Computed values

* Mg3NiO4 (space group No. 221): LAK m_e* 1.52 m₀
* Ag2GeS3 (space group No. 9): DFT (LDA) (remark: doubtful: the gap is so narrow that the bands may be inverted) m_e* 0.08 m₀
* ordered PbSe0.125Te0.875 (space group No. 12), -1.6% uniaxial strain along [010]: DFT (LDA) m_e* 0.11 m₀
* LiAg3Cl2Br2 (space group No. 99): DFT-PBE m_e* 0.26 m₀
* MgCdZn4O6 (space group No. 8): mBJ m_e* 0.36 m₀
* Cd5S4Se (space group Cm): AM05 m_e* 0.11 m₀
* TiSiO4 (space group C2): MS2 (remark: doubtful) m_e* 6.36 m₀
* KScSn2O6 (space group No. 25): DFT-PBE m_e* 0.29 m₀
* ordered K0.5Li0.5O4I (space group No. 166), at 7.5 GPa: DFT-PBE m_e* 0.36 m₀
* Ge3SiO8 (space group Cmmm): AM05 m_e* 0.26 m₀
* ordered InP0.75As0.25 (space group No. 8), +1.5% biaxial strain in the (001) plane: DFT-r2SCAN m_e* 0.05 m₀
* BaSnS2 (space group No. 14), -1% uniaxial strain along [010]: DFT-PBEsol m_e* 0.34 m₀
* In6AlP5As2 (space group R3m), +1.5% biaxial strain in the (0001) plane: DFT-PBEsol (remark: doubtful: the gap is so narrow that the bands may be inverted) m_e* 0.03 m₀
* In3Ga2AlP6 (space group No. 8): DFT-PBE m_e* 0.10 m₀
* Y3TaO7 (space group No. 63), -1% biaxial strain in the (001) plane: DFT-PBE (remark: doubtful) m_e* 1.63 m₀
* ordered Ga1.5Al0.5O3 (space group No. 8), +3% uniaxial strain along [001], other dimensions held: DFT-PBE m_e* 0.26 m₀
* GaAlP2 (space group P3m1): DFT-PBEsol m_e* 0.36 m₀
* ordered Sn0.5Ge0.25Si0.25O2 (space group No. 10), +4.5% biaxial strain in the (001) plane: DFT-PBEsol m_e* 0.19 m₀
* ZnPb2O3 (space group No. 129): vdW-DF2 m_e* 0.43 m₀
* BaSrTi2O6 (space group R3m), -2% biaxial strain in the (0001) plane: PBE+U m_e* 0.70 m₀
* ordered W0.5Mo0.5SeTe (space group No. 156), -1.5% biaxial strain in the (0001) plane: r2SCAN+rVV10 (remark: doubtful: the k-points may have missed a band edge, or a crossing of bands) m_e* 0.44 m₀
* NaSbTe2 (space group No. 166), +3.6% uniaxial strain along [0001]: DFT (LDA) m_e* 0.13 m₀
* ordered Na0.75Li0.25S (space group No. 164), -1.2% biaxial strain in the (0001) plane: DFT-PBE m_e* 0.54 m₀
* TiSnS2Se2 (space group No. 156): GLLB-SC m_e* 0.70 m₀